Calculated properties

PBE0@PBE predicts that KLaHf2O6 (P4/mmm) has a calculated electronic band gap of 5.87 eV.